Calculated properties

r²SCAN molecular dynamics gives the recoil ejection of Al from the surface of (111)-oriented aluminum with 3.6 × 10¹⁴ oxygen atoms/cm² added to its bare surface (kick along the outward normal to the Al atom, which has 6 Al-Al and 2 Al-O bonds to the surface and lies 0.61 Å below the highest atom, 0.83 nm² cell at 0 K, one trajectory after a recoil of 6.779 eV) an Al height change z(66.47 fs) − z(0) of 3.55 angstrom, an Al height change z(83.8 fs) − z(0) of 4.06 angstrom, an Al height change z(104.8 fs) − z(0) of 4.54 angstrom and an Al height change z(128.79 fs) − z(0) of 5.02 angstrom.